Simulation summary

At the B3LYP-D4/C-PCM level, TS1 for aqueous H2O2 oxidation of the In-As bond in the InAs cluster In(OH)2(H2O)-AsH2 (no further explicit waters, etchant at 1 mol/L, multistep oxidation; at this point: As-O forms, O-O breaks and H transfer) shows a In-As distance (bond to the leaving group) of 2.605 Å and a magnitude of the imaginary frequency of 514 cm-1.
At the RPBE on r2SCAN geometries level, the Ga primary knock-on atom (PKA) in GaN (gallium nitride) (P6_3mc) (wurtzite, coordinated by 4 N, 192-atom supercell at 0 K, recoil direction about 3° from [10-10] and 59° from the direction to a bonded neighbor, impact parameter 0.6 Å with the N atom 3.7 Å ahead, single trajectory at a recoil energy of 51.4 eV) (remark: not checked against measurements) shows an energy stored in the relaxed damage of 16.00 eV.
According to HSE06 ΔSCF on r2SCAN geometries, an O atom (neighbours Ga at 1.88 Å (which has 4 O), In at 2.10 Å (6 O), In at 2.13 Å (4 O); 3.15 Å from the defect) at an O vacancy holding one H (charge -1; as H on metal; the missing O was bonded to 2 In and 2 Ga; nearest metals Ga at 2.3 Å, In at 2.3 Å, Ga at 2.5 Å, In at 2.7 Å and Ga at 2.8 Å) in amorphous ternary oxide containing indium and gallium in a mole ratio of 1 to 1 (remark: not checked against measurements; a learned potential made the glass; it may ionize in a larger cell; metals trap two of the electrons, and in HSE06 such forms are almost never as stable as charge +1; without the cell's charged background, about 0.2 eV higher per unit of positive charge) has a core-level O 1s binding-energy shift (relative to its element's mean in the defect-free film) of -0.91 eV.
According to HISS, vanadium (V, which isn't a vacancy) on B's site in BN (F-43m) (net spin 1 μB at charge +1 and 2 μB at charge 0) (remark: such values missed their lab check) has a relaxation energy (charge +1, from the geometry of charge 0) of 0.56 eV, a Huang Rhys factor (charge +1, from the geometry of charge 0) of 4.7, an effective phonon energy (charge +1, along the +1/0 configuration coordinate) of 109 meV, a relaxation energy (charge 0, from the geometry of charge +1) of 0.59 eV, a Huang Rhys factor (charge 0, from the geometry of charge +1) of 4.8 and an effective phonon energy (charge 0, along the +1/0 configuration coordinate) of 112 meV.
At the r2SCAN+rVV10 level, a bilayer of GaSe-type Ga2SSe (S-Ga-Ga-Se from the bottom) on GaS midway between AbbA BaaB and AbbA CbbC stacking (sites lettered from the bottom, anions in capitals, strained to a common lattice) (remark: not checked against measurements) shows an energy relative to AbbA BaaB stacking of 14.93 meV per unit cell, an interlayer spacing between the facing atomic planes of 3.301 Å and an electrostatic potential step (vacuum above minus below) of 215.4 mV.
According to HSE06 hybrid DFT, Bi on Si's site next to Te on Si's site in diamond cubic Si (Fd-3m) (charge 0, spin 1/2, about C3v symmetry, nucleus: Si with 4 Si at 2.34 to 2.36 Å, 5.74 Å from the atom with the most spin, mean of 3 alike) (remark: probably depends on the cell's size) has a net spin on the atom (in its Voronoi cell) of 0.005 electrons, a net s spin on the atom (in its PAW sphere) of 0.002 electrons and a net p spin on the atom (in its PAW sphere) of 0.001 electrons.
At the r2SCAN-D4/SMD//B3LYP-D4 level, the aqueous cleavage of the Ge-Si bond of Ge(OH)-Si at a corner of a ten-atom cage cut from silicon and capped with H, as on a (111) face, with Si elsewhere (a cluster model of SiGe) by OH⁻ (3 additional explicit waters, etchant concentration 1 mol/L, associative mechanism, alternative to the lowest-energy path located) (remark: this method missed its lab check; ωB97M-V's barriers for Ge and SiGe are far above those from measured etch rates) shows a Gibbs energy barrier at 25 °C (largest rise from the reactants or any minimum reached first) of 86.5 kJ/mol.
According to HISS, N substituting for O near the a-SiO2/a-InGaZnO4 interface (6.3 angstroms inside the InGaZnO4 (amorphous) from interface 2) (remark: one site in one model; includes a wider rearrangement of the stack; an unsure charge correction; its depth differs with its charge; the same calculation in HSE06 missed its lab check) has a transition level above valence band of amorphous InGaZnO4 (+5/+3) of 2.35 eV.
At the RPBE//r2SCAN+rVV10 level, an originally bare rutile-type GeO2(110) slab with 2.8 O nm⁻² removed and 2 F added in place of each (1.07 nm² surface cell) (remark: sensitive to the slab's thickness) shows a shift of the vacuum level from the unmodified surface (against the potential deep in the slab) of 0.73 eV.
At the rev-vdW-DF2 level, adsorbed Si3H8 on tetragonal WSi2(112) (Si termination, Si precoverage 14.5 nm⁻²) (surface cell area 1.24 nm²) (remark: the surface itself rearranges; the layer rearranges into a lower form than its reference; an adsorbed state may be short-lived; the search may have missed a lower arrangement of the layer) shows a net Bader charge on the adsorbate of -0.05 e, a work function change on adsorption of -0.02 eV and a highest harmonic wavenumber of the adsorbate of 2153 cm-1.
According to r2SCAN+rVV10, a free-standing (010) film of 6 cation layers cut from non-polar orthorhombic (Pbcn) ZrO2 (indexed on a 5.0 × 5.6 × 5.2 Å cell, with 2 H2O taken up on each face per 26 Å² cell) (remark: not checked against measurements; the Pbcn crystal isn't quite a minimum; it may have no barrier to the lower form; only metastable) has a mean bond length in cation layer 1 (counted from the surface, mean of both faces) of 2.095 Å, a mean bond length in cation layer 2 (counted from the surface, mean of both faces) of 2.096 Å and a mean bond length in cation layer 3 (counted from the surface, mean of both faces) of 2.096 Å.
According to PBE0-D3(BJ)/SMD//B3LYP-D4, the aqueous Si-O bond cleavage by H3PO4 in the silylated oxide or low-k film cluster model Si(CH2CH2CF3)(CH3)2-OSiH3 (direct mechanism with no adduct intermediate, 3 additional explicit waters, etchant concentration 1 mol/L) (remark: this method missed its lab check) has a Gibbs energy barrier at 25 °C (largest rise from the reactants or any minimum reached first) of 105.8 kJ/mol and a log10 of the Eyring rate per bond in s⁻¹ (25 °C, 1 mol/L of etchant) of -5.7.
According to r2SCAN+rVV10//rev-vdW-DF2, NH3* dissociation to NH2* + H* on N(CH3)2/Mo(321) with 3.6 N(CH3)2 species/nm² (surface cell area 1.11 nm²) (remark: the same calculation in rev-vdW-DF2 missed its lab check on clean surfaces' barriers; any barrier to entering the layer is left out) has an energy of the transition state relative to the gas-phase reactant of -0.15 eV.
According to r2SCAN meta-GGA, TaN (tantalum nitride) (P-62m) (ε structure, uniaxial tensile stress in the [0001] direction) has a true tensile stress (at 15% tensile strain) of 57.5 GPa and a true tensile stress (at 17.5% tensile strain) of 62.7 GPa.
According to PBEsol on rescaled r2SCAN geometries, a suspended 1.51 nm diameter [001]-oriented nanowire of TiSi2 (titanium disilicide) (Cmcm) (45 atoms per unit cell, composition Ti15Si30, T = 300 K, transport along the wire axis) (remark: not checked against measurements) has a ballistic conductance of 5.86 G₀, a ballistic conductance per cross-sectional area of 0.257 ×10¹⁵ S/m², a ratio to the bulk's ballistic conductance per area of 0.670, a ratio to the bulk's conductivity (at the same constant relaxation time) of 0.308 and a share of the ballistic conductance in the majority spin channel of 50 %.
According to RPBE//r2SCAN+rVV10, the reaction H2O(g) → O(surface) + H2(g) on diamond(111), with one H on each top C atom, after adsorbing 2.3 O per nm² (0.88 nm² surface cell) (remark: r2SCAN+rVV10 missed its lab check on metals) has a mean reaction energy (from zero up to this coverage) of 1.12 eV.
At the HSE06 on r2SCAN geometries level, heavily doped Ge (Fd-3m) with O substituting for 1.56% of the host atoms (6.8×10²⁰ cm⁻³) (periodic array of neutral dopants, at the undoped r2SCAN lattice, site symmetry mm2, no spin-orbit coupling, conduction band edge taken at L) (remark: not checked against measurements; another form is close in energy, and other methods may prefer it; one dopant per cell can't show mixed charge states) shows a number of free carriers per dopant in the host's bands of 0.00.
At the r2SCAN meta-GGA level, a Ga atom (bonded to 4 O; 2.68 Å from the defect) at an O vacancy holding two H (charge +2; as one H on metal and a hydroxyl; the missing O was bonded to 1 Ga and 3 Zn; nearest metals Zn at 1.9 Å, Zn at 2.0 Å, Zn at 2.3 Å, Ga at 3.1 Å and Zn at 3.4 Å) in a-InGaZnO (In:Ga:Zn = 2:1:3) (remark: such values missed their lab check; a learned potential made the glass) shows a quadrupole coupling C_Q of ⁷¹Ga of 11.6 MHz and a field-gradient asymmetry η of 0.27.
According to r2SCAN-D4//ωB97X-D3(BJ), HfCl4 + CH3C(O)OH → Hf(CH3C(O)O)Cl3 + HCl (protonolysis, gas phase) (remark: the same calculation in ωB97M-V missed its lab check on activation energies; the saddle lies below the separated products) has an activation enthalpy at 298 K (from separated reactants, singlet path) of -20.6 kJ/mol.
At the HSE06 ΔSCF on r2SCAN+rVV10 geometries level, an N atom (in C8H25HfN4; bonded to H, 2 C and Hf) of reacted Hf(NMe2)4 (turned into C8H25HfN4 (with H from the slab, on O)) on Si0.5Ge0.5(100), with OH on each dimer's Si and H on its Ge, on alternate sides of the row (coverage 0.82 per nm²) (remark: its lab check passed, but had no case like this; one random arrangement of the alloy; other products may be lower) shows a core-level N 1s binding energy (from the vacuum level of the adsorbate-free surface, calibrated to one measured line) of 404.28 eV.
At the GGA-PBEsol level, the band of the up-and-down vibration of H bonded to three Rh (one mode per cell) at the reacting site after the step H2O → OH* + H* (H2O dissociates at a bond to H) on clean Rh(111) (cell area 1.0 nm²) (remark: not checked against measurements; the product may have lower forms) shows an infrared intensity (per cell, field normal to the surface) of 0.1 km/mol.
At the RPBE on r2SCAN geometries level, the recoil ejection of HfF from the surface of hydroxylated monoclinic HfO2(-111), with 2.3 terminal OH and 2.3 bridging OH per nm², then modified (OH replaced by F: 3.1 per nm²) (kick along the outward normal to the group HfF as a whole with ligands that it shared with its neighbours, which has 6 Hf-O and 1 F-Hf bonds to the surface and whose Hf lies 2.01 Å below the highest atom, 1.31 nm² cell at 0 K) (remark: not checked against measurements) shows a frozen-atom removal energy (to take neutral HfF far away with every atom frozen) of 20.75 eV.
According to PBEsol ΔSCF on r2SCAN+rVV10 geometries, a surface O atom (bonded to H and 2 Al, and to Al of the adsorbate; donating 2 H bonds to O; 0.1 Å above the adsorbate-free surface's top heavy atom) beside intact adsorbed Al(OiPr)3 on hydroxylated α-Al2O3(0001) (15.3 bridging OH/nm²) (adsorbed at an areal density of 0.73/nm²) (remark: its lab check passed, but had no case like this) has a core-level O 1s binding energy (from the vacuum level of the adsorbate-free surface, calibrated to one measured line) of 536.70 eV and a core-level O 1s binding-energy shift (relative to the substrate's own line) of 2.36 eV.
According to r2SCAN+rVV10, the reaction SiH4(g) → SiH3* + H* (dissociative adsorption) at two atoms of one trimer (bare As and bare As) on clean InAs(111)B-2×2 (1.92 nm² cell) (remark: not checked against measurements; other bonds change too) has a reaction energy (from the separated reactants to the product) of 1.01 eV.
According to r2SCAN meta-GGA, a Te atom occupying an O lattice site (Te_O) in ZnO (zinc oxide) (spin magnetic moments of 0 and 1 μB in charge states +2 and +1, respectively) (remark: one vibration describes it poorly; one charge would lose its carrier to a band; such barriers missed their lab check, and real ones can be far lower) has a classical capture barrier from the configuration-coordinate curves (hole capture at charge +1) of 0.68 eV.
According to CCSD(T)//ωB97X-D3(BJ), the gas-phase ion-pair formation e⁻ + MnCpF → MnF⁺ + Cp⁻ + e⁻ (remark: not checked against measurements) has a thermochemical threshold energy at 0 K of 9.63 eV.
At the PBE0-D3(BJ) on r2SCAN+rVV10 geometries level, the reaction Hf-O + H2S → Hf-SH + H-O of one molecule with one Hf-O bond in glassy HfSiO4 (one representative bond, d(Hf–O) = 2.06 Å, forming ∠Hf–O–Hf = 111° and 115°, attacked Hf bound to 6 O, leaving O to 3 Hf) (remark: not checked against measurements; a learned potential made the glass; other bonds change too; the search is unsure in glasses with a metal) shows an energy of the molecule beside the bond before it reacts (relative to the free gas and the empty glass) of 0.72 eV.
At the rev-vdW-DF2 level, an ordered monolayer of the amine C10H6F17N (R-NH2 → RNH2*, R = 1H,1H,2H,2H-perfluorodecyl) on clean Au(111) (2.29 molecules per square nanometre, with 1 in the computational cell) (remark: without the herringbone reconstruction) shows a number of gauche bonds in the tails of 0 per cell, a mean number of bonds to the surface of 1 per molecule and a bond length from the molecule's N to the surface's Au of 2.41 Å.
At the LC-ωPBE-D3(BJ)/SMD//B3LYP-D4 level, the aqueous cleavage of the Si-N bond of Si(NH2)2(OH)-NHSiH3 (a cluster model of silicon nitride) by HF2⁻ (4 further explicit waters, etchant at 1 mol/L, associative path) (remark: this method missed its lab check) shows a Gibbs energy of the reactant complex relative to the separated reactants (25 °C) of 6.3 kJ/mol, a Gibbs energy of the first transition state relative to the separated reactants (Si-F forms, 25 °C) of 31.7 kJ/mol, a Gibbs energy of the first intermediate relative to the separated reactants (adduct, 25 °C) of -32.7 kJ/mol, a Gibbs energy of the second transition state relative to the separated reactants (H transfer, 25 °C) of 33.5 kJ/mol, a Gibbs energy of the second intermediate relative to the separated reactants (adduct, 25 °C) of 30.1 kJ/mol and a Gibbs energy of the third intermediate relative to the separated reactants (adduct, 25 °C) of 12.2 kJ/mol.
According to TASK on r2SCAN+rVV10 geometries, tellurium-doped 2H-MoS2 (P63/mmc) at a doping level of 7.7×10²⁰ atoms/cm³ (2.08% S-site substitution) (layered bulk crystal, periodic neutral dopants, pristine r2SCAN+rVV10 cell, no SOC) (remark: not checked against measurements) has an energy of the conduction valley at K relative to the valley between Γ and K (undoped host) of -0.072 eV and a change on doping in the energy of the conduction valley at K relative to the valley between Γ and K of 0.055 eV.
At the RPBE ΔSCF on r2SCAN+rVV10 geometries level, a surface Ta atom (bonded to 10 Ta, and to N of the adsorbate; level with the adsorbate-free surface's top heavy atom; one of 2 alike) beside reacted NO (split into N (on Ta) and O (on Ta)) on clean Ta(110) (adsorbed at an areal density of 0.81/nm²) (remark: other products may be lower) shows a core-level Ta 4f7/2 binding energy (from the Fermi level, calibrated to one measured line) of 22.21 eV and a core-level Ta 4f7/2 binding-energy shift (relative to the substrate's own line) of 0.65 eV.
At the r2SCAN meta-GGA level, a Zn atom (bonded to 4 O; 3.78 Å from the defect) (the higher in coupling of 2 such) at an O vacancy (charge +2; the missing O was bonded to 3 In; nearest metals In at 2.0 Å, In at 2.3 Å, Zn at 3.3 Å, In at 3.3 Å and In at 3.6 Å) in amorphous ternary oxide containing indium and zinc in a mole ratio of 2 to 1 (remark: such values missed their lab check; a learned potential made the glass; the structure isn't a minimum in HSE06; includes a lasting rearrangement of the glass) shows a quadrupole coupling C_Q of ⁶⁷Zn of 15.7 MHz and a field-gradient asymmetry η of 0.46.